{"formula": "alpha-AlF3", "sg": "R-3c, No. 167", "case": "Mg atom occupying an Al lattice site, each chemical potential set to the energy per atom of the pure element", "xc": "HSE06 hybrid DFT", "remark": "a lower state may be missing; not checked against measurements", "E_form (EF at midgap) [eV]": 1.91, "favored charge state for the Fermi level at the gap center [e]": -1, "formation energy E_f of the defect with charge +1 for a Fermi level at the top of the valence band [eV]": 5.38, "formation energy E_f of the defect with charge 0 for a Fermi level at the top of the valence band [eV]": 5.95, "formation energy E_f of the defect with charge -1 for a Fermi level at the top of the valence band [eV]": 7.17}
{"formula": "amorphous In-Ga-Zn oxide (In:Ga:Zn = 10:1:1)", "case": "O atom (bonded to 4 In at 2.12 to 2.40 Å), defect-free, quenched sample 4", "xc": "LAK on r2SCAN geometries", "remark": "such values missed their lab check; a learned potential made the glass", "NQCC C_Q for ¹⁷O [MHz]": 2.25}
{"formula": "SiI3OC(CH3)(CHC(CH3)(O)) adsorbed on Si-terminated PtSi(011) (axes b < a < c)", "xc": "detailed balance with unit sticking on r2SCAN+rVV10//rev-vdW-DF2", "remark": "the same calculation in rev-vdW-DF2 missed its lab check on binding energies; a lower, chelated state may have been missed", "common logarithm of the desorption rate coefficient k_des in s⁻¹ at 200 °C": -13.6, "common logarithm of the desorption rate coefficient k_des in s⁻¹ at 300 °C": -7.8, "common logarithm of the desorption rate coefficient k_des in s⁻¹ at 400 °C": -3.7}
{"formula": "clean Al(111)", "case": "Cl atom (bonded to Al of the surface) of reacted HCl (split into Cl (on Al) and H (on Al)), 0.91 nm⁻² coverage", "xc": "RPBE ΔSCF on r2SCAN+rVV10 geometries", "remark": "its lab check passed, but had no case like this; other products may be lower", "EB(Cl 2p3/2) (EF = 0, calibrated to one experimental line) [eV]": 198.12}
{"formula": "gaseous Bi(NH2)2⁺", "case": "singlet, cation of: diamidobismuth", "xc": "ωB97X-D3(BJ)", "Bi Hirshfeld charge [e]": 0.94, "net charge of each amido ligand from Hirshfeld population analysis [e]": 0.03}
{"formula": "rutile SnO2", "sg": "P42/mnm, No. 136", "case": "C atom occupying an O lattice site, charge -1, spin 1/2, about C2v symmetry, nucleus: O with 3 Sn at 2.07 Å, 3.42 Å from the atom with the most spin, mean of 2 alike", "xc": "HSE06 hybrid DFT", "¹⁷O principal hyperfine coupling constant (smallest in magnitude) [MHz]": -0.67, "principal component of A(¹⁷O) with the second-largest magnitude [MHz]": -0.75, "largest-magnitude principal value of the ¹⁷O hyperfine tensor [MHz]": -4.36, "A_iso^core(¹⁷O) [MHz]": 0.77}
{"formula": "splitting of an adsorbed N2 molecule into 2 N adatoms on N-precovered Rh(111), initial N coverage 6.0 nm⁻²", "case": "surface cell area 1.01 nm²", "xc": "harmonic transition-state theory on optB88-vdW//rev-vdW-DF2", "remark": "the same calculation in rev-vdW-DF2 missed its lab check on clean surfaces' barriers; the layer rearranges into a lower form than its reference; the layer has a lower arrangement that the search missed", "log10(k_rev/s⁻¹) at 300 °C, per site at unit coverages": -2.4}
{"formula": "the gas-phase ion-pair formation e⁻ + AsH2(OH) → AsH(OH)⁺ + H⁻ + e⁻", "xc": "ωB97M-V//ωB97X-D3(BJ)", "remark": "not checked against measurements", "thermochemical threshold at 0 K [eV]": 10.40}
{"formula": "aqueous Si(BH3⁻)(SiH3)(OH)-SiH3", "case": "dash indicates the target bond, before onset of attack", "xc": "B3LYP-D4/C-PCM", "remark": "continuum solvation is poor at so high a charge", "r(Si–Si_leaving) [Å]": 2.366}
{"formula": "8-formula-unit anatase TiO2 cell containing 1 Al_Ti and 1 Cl_O", "case": "stress-free P1 structure, lowest-energy arrangement identified, parent anatase axes, a ≤ b", "xc": "PBEsol on r2SCAN+rVV10 geometries", "remark": "this method missed its lab check", "a-axis high-frequency permittivity ε∞": 6.34, "ε∞ along b": 5.94, "clamped-ion dielectric constant in the c direction": 5.89}
{"formula": "β-Si3N4", "case": "Pt atom occupying a Si lattice site, charge +1, spin 1/2, about Cs symmetry, nucleus: N with 2 Si at 1.76 Å and 1 Pt at 2.00 Å, 2.0 Å from the atom with the most spin", "xc": "HSE06 hybrid DFT", "p-orbital spin population in the atom's PAW sphere [electrons]": 0.064}
{"formula": "intermediate in the aqueous cleavage of the Si-O bond of Si(CH3)2(OH)-OSi(OH)3 (a cluster model of a low-k organosilicate) by OH⁻", "case": "3 further explicit waters, etchant at 1 mol/L, associative path; at this point: adduct", "xc": "ωB97M-V/SMD//B3LYP-D4", "WBI of the Si–O bond to the leaving group": 0.66, "IAO partial charge of the central Si [e]": 1.67, "leaving O atom charge (IAO) [e]": -1.01}
{"formula": "aqueous cleavage of the Ge-Ge bond of Ge(GeH3)(OH)2-GeH3 (a cluster model of germanium) by F⁻ with NH4⁺", "case": "1 M pre-complexed etchant, +3 explicit H2O, associative route", "xc": "LC-ωPBE-D3(BJ)/SMD//B3LYP-D4", "remark": "this method missed its lab check", "Gibbs free energy of the reactant complex relative to the separated reactants at 25 °C [kJ/mol]": 20.8, "ΔG of TS1 for Ge-F bond formation at 25 °C with respect to the separate reactants [kJ/mol]": 47.5, "Gibbs free energy of the first intermediate (adduct) relative to the separated reactants at 25 °C [kJ/mol]": 43.1, "free energy of the Ge–Ge cleavage transition state TS2 at 25 °C relative to the reactants at infinite separation [kJ/mol]": 126.8, "Gibbs energy of the 2nd intermediate with respect to the infinitely separated reactants at 25 °C (bond ruptured, new group attached to the centre) [kJ/mol]": 116.6, "free energy of the third activated complex (H transfer) relative to the sum of the individual reactant free energies at 25 °C [kJ/mol]": 125.4}
{"formula": "bare silicon (001) surface with a 2×1 reconstruction", "case": "band of the antisymmetric Sn-H stretch of SnH3 bonded to Si (one mode per cell) at the reacting site after the step SnH4(g) → SnH3* + H* (at the two atoms of one dimer (bare Si and bare Si)), cell area 2.4 nm²", "xc": "DFT (PBEsol)", "remark": "not checked against measurements; the product may have lower forms", "out-of-plane IR intensity per cell [km/mol]": 3.5}
{"formula": "reaction [MoOF3(OH)(H2O)] + HF ⇌ [MoOF4(H2O)] + H2O in aqueous solution", "xc": "DLPNO-CCSD(T)/CBS//B3LYP-D4 plus ωB97M-V/SMD solvation with no outer waters", "remark": "not checked against measurements, and ωB97M-V/SMD's mean absolute error on binding constants is 8.1 log units", "logarithmic equilibrium constant log K at 25 °C": 0.6}
{"formula": "the gas-phase dissociative electron attachment e⁻ + RhCp(thf) → Rh(thf)⁻ (as loosely held pieces) + Cp", "case": "thf: tetrahydrofuran", "xc": "ωB97M-V//ωB97X-D3(BJ)", "remark": "not checked against measurements", "thermochemical threshold at 0 K [eV]": 2.78}